Computed values

We ran r2SCAN+rVV10//rev-vdW-DF2 on the decomposition of surface-bound SiBrN(CH3)2 to surface-bound N(CH3)2 and SiBr on silicon-terminated NbSi2(10-12) (remark: not checked against measurements) and found that its reaction energy (each species adsorbed separately) is -0.42 eV.
We ran r2SCAN+rVV10 on the reaction Y-O-H* + Hf(NMe2)4 → Y-O-Hf(NMe2)3* + HNMe2 (next cycle's ligand exchange; following O-H* + YCp3 → O-Y(C5H5)2* + CpH and then O-Y(C5H5)2* + H2O → O-Y(C5H5)(OH)* + CpH and then O-Y(C5H5)(OH)* + H2O → O-Y(OH)2* + CpH; the grafted Y is bonded to three O and one OH of the surface) on α-cristobalite SiO2(101) with 4.9 single Si-OH groups per nm² (1.63 nm² cell) (remark: not checked against measurements; a surface group had already gained or lost an atom, unlike in the equation; other bonds change too; the reference surface relaxed to a lower form; the starting fragment isn't quite the equation's) and found that its reaction energy (from the separated reactants to the separated products) is -2.99 eV.
We ran ωB97M-V//r2SCAN+rVV10 on the reaction O-H* + Hf(NEtMe)4 → O-Hf(NEtMe)3* + HNEtMe (Hf(NEtMe)4 = tetrakis(ethylmethylamido)hafnium) at a full inhibitor layer of bis(dimethylamino)dimethylsilane (bound by SiMe2(NMe2)2 + H* → SiC4H12N* + C2H7N; 1.7 per nm²) on amorphous HfO2 with 6.7 OH per nm² (1.19 nm² cell) (remark: not checked against measurements; a surface atom is drawn up, over an unknown barrier; one patch of a glass that a learned potential made) and found that its reaction energy (from the separated reactants to the adsorbed products) is -0.55 eV and its reaction energy (from the separated reactants to the separated products) is 0.13 eV.
We ran RPBE//rev-vdW-DF2 on the surface reaction CHCHCHCHC_ads → CHCHCHC_ads + CH_ads on C54 TiSi2(111), Si termination (remark: not checked against measurements; the surface itself rearranges) and found that its reaction energy (each species adsorbed separately) is 0.64 eV.
We ran r2SCAN+rVV10//rev-vdW-DF2 on SiH2I2_ad → SiH2I_ad + I_ad on IrSi (011) (Si-terminated, axes b < a < c) (remark: not checked against measurements) and found that its reaction energy (each species adsorbed separately) is -2.22 eV.
We ran rev-vdW-DF2 on the reaction Al(CH3CH(CH2)CH3)2(acac)* → Al(CH3CH(CH2)CH3)(acac)* + CH3CH(CH2)CH3* on Al/Rh-terminated RhAl(110) (acac: acetylacetonate) (remark: this method puts whole depositions too far uphill) and found that its reaction energy (each species adsorbed separately) is -0.52 eV.
When *MoO2Cl2 + *Al → *MoO2Cl + *AlCl on Mo(321) is calculated with optB88-vdW//rev-vdW-DF2 (remark: this method puts whole depositions too far uphill), the reaction energy (each species adsorbed separately) is -0.19 eV.
We ran r2SCAN+rVV10//rev-vdW-DF2 on the elementary step cyclo[CH(SiCl)CHCHCHCH]_ads → Cp_ads + SiCl_ads at the silicon-terminated TaSi2(10-12) surface (remark: not checked against measurements) and found that its reaction energy (each species adsorbed separately) is -0.14 eV.
When the reaction Ta(NMe2)5 → C10H29N5Ta* + H* (by C-H scission; Ta(NMe2)5 = pentakis(dimethylamido)tantalum) at a full inhibitor layer of aniline (bound by aniline → C6H6N* + ½ H2; 1.9 per nm²) on Ru(0001) (clean surface) (1.57 nm² cell) is calculated with optB88-vdW//r2SCAN+rVV10 (remark: not checked against measurements; a product has no bond to the surface, and might desorb), the reaction energy (from the separated reactants to the adsorbed products) is -0.58 eV.
When the reaction O-[C5H13O2Si]* + MoO2Cl2 → O-MoOCl2(O[C5H13O2Si])* at a full inhibitor layer of trimethoxy(propyl)silane (bound by Si(nPr)(OMe)3 + H* → SiC5H13O2* + CH4O; 2.0 per nm²) on amorphous TiO2 with 4.1×10¹⁴ OH/cm² (1.46 nm² cell) is calculated with rev-vdW-DF2//r2SCAN+rVV10 (remark: not checked against measurements; one patch of a glass that a learned potential made), the reaction energy (from the separated reactants to the adsorbed products) is -0.40 eV.
When the ALD surface step NH3* + F* → NH2* + HF* on the Ni-terminated δ-Ni2Si(100) slab (b < a < c convention) is calculated with optB88-vdW//rev-vdW-DF2 (remark: not checked against measurements), the reaction energy (each species adsorbed separately) is 1.04 eV.
When CH2C(a) → CH2(a) + C(a), Al3Sc(111), Al/Sc termination is calculated with r2SCAN+rVV10//rev-vdW-DF2 (remark: not checked against measurements; an adsorbed atom has sunk below the surface), the reaction energy (each species adsorbed separately) is -0.69 eV.
We ran RPBE//rev-vdW-DF2 on the NH* + O* → OH* + N* step on the Al/Ir-terminated (110) facet of IrAl (remark: not checked against measurements) and found that its reaction energy (each species adsorbed separately) is 0.86 eV.
When the reaction CF2CCHC(CF2)OH* → CF2CCHC(CF2)O* + H* on Al-terminated θ-CuAl2(001) is calculated with RPBE//rev-vdW-DF2 (remark: not checked against measurements), the reaction energy (each species adsorbed separately) is -0.73 eV.
When the ligand transfer F* + Sn(acac)2 → acac* + SnF(acac), which hands acac to a top La atom (originally bonded to 9 F) on (0001) surface of LaF3 (1.33 nm² cell) is calculated with ωB97M-V//r2SCAN+rVV10 (remark: not checked against measurements; the ligand ends on another atom), the reaction energy (from the separated reactants to the separated products) is -0.28 eV and the desorption energy of the gaseous product is 0.91 eV.
When the reaction Rh(EtCp)(CO)2* + O* → Rh(EtCp)(CO)* + CO2* on Rh(111) is calculated with optB88-vdW//rev-vdW-DF2 (remark: this method puts whole depositions too far uphill), the reaction energy (each species adsorbed separately) is 0.36 eV.
We ran RPBE//rev-vdW-DF2 on the reaction CH2NH* → CH2N* + H* on Al/Ni-terminated NiAl(110) (remark: not checked against measurements) and found that its reaction energy (each species adsorbed separately) is -0.25 eV.
When the reaction H2* + F* → HF* + H* on Ru/Si-terminated CsCl-type RuSi(110) is calculated with rev-vdW-DF2 (remark: not checked against measurements), the reaction energy (each species adsorbed separately) is 0.75 eV.
We ran optB88-vdW//rev-vdW-DF2 on the reaction W(CH3)4* → W(CH3)3* + CH3* on W(110) (remark: this method puts whole depositions too far uphill) and found that its reaction energy (each species adsorbed separately) is -0.64 eV.
When the reaction Si-N + HF → Si-F + H-N of one molecule with one Si-N bond in hydrogenated amorphous silicon carbon nitride (SiCN:H) with 39 at.% H (model composition Si36N22C28H54) (at one 1.73 Å bond picked as typical, with the attacked Si bonded to 1 H and 3 N, and the leaving N to 3 Si at angles of 100° and 131° to the bond) is calculated with PBE0-D3(BJ) on r2SCAN+rVV10 geometries (remark: the same calculation in r2SCAN+rVV10 missed its lab check on reaction energies; the glass is a bond-switching model; the attacked bond doesn't fully break), the reaction energy (from the free gas and the empty glass, negative if favourable) is -0.21 eV.
We ran rev-vdW-DF2 on SiClOC(CH3)(CHC(CH3)(O))(ads) → SiOC(CH3)(CHC(CH3)(O))(ads) + Cl(ads) on CoSi(100) (Co/Si-terminated) (remark: not checked against measurements) and found that its reaction energy (each species adsorbed separately) is 0.27 eV.
When the reaction Si-C + NH3 → Si-NH2 + H-C of one molecule with one Si-C bond in Si40O40N18C10H14 model of amorphous SiOCN with 11 at.% hydrogen (lowest found in a search over such bonds) is calculated with PBE0-D3(BJ) on r2SCAN+rVV10 geometries (remark: the same calculation in r2SCAN+rVV10 missed its lab check on reaction energies; the glass is a bond-switching model), the reaction energy (from the free gas and the empty glass, negative if favourable) is -2.72 eV.
We ran optB88-vdW//rev-vdW-DF2 on *Ir(CH2CHCH2)(CO)3 + *O → *Ir(CO)3 + *CH2CH(CH2)O on Ir(211) (remark: this method puts whole depositions too far uphill) and found that its reaction energy (each species adsorbed separately) is -1.01 eV.
We ran rev-vdW-DF2 on the MoSi2(10-11) surface reaction MoF5* → MoF4* + F* (hexagonal crystal structure, Si-terminated slab) (remark: this method puts whole depositions too far uphill; the surface itself rearranges) and found that its reaction energy (each species adsorbed separately) is -0.59 eV.